## pristine β-Si<sub>3</sub>N<sub>4</sub>(0001), surface N atom (bonded to 2 Si, and to C and Co of the adsorbate; 0.3 Å below the adsorbate-free surface's top heavy atom) beside intact adsorbed dicobalt hexacarbonyl tert-butylacetylene, surface coverage 0.67 nm⁻²
r²SCAN ΔSCF on r²SCAN+rVV10 geometries results
remark: its lab check passed, but had no case like this; the surface is metastable, as it has a lower form; partly dissociated, with a bond stretched by over 18%; at best metastable, as a reacted form is lower; a bond of the surface opens
N 1s BE (vs. E<sub>vac</sub> of the adsorbate-free surface, one-point calibration to experiment): 404.07 eV
N 1s CLS relative to the substrate component: 1.44 eV
N 1s XPS shift due to initial-state effects, measured from the substrate's own peak: 1.75 eV
core-hole screening contribution to the N 1s BE shift relative to the substrate signal: -0.31 eV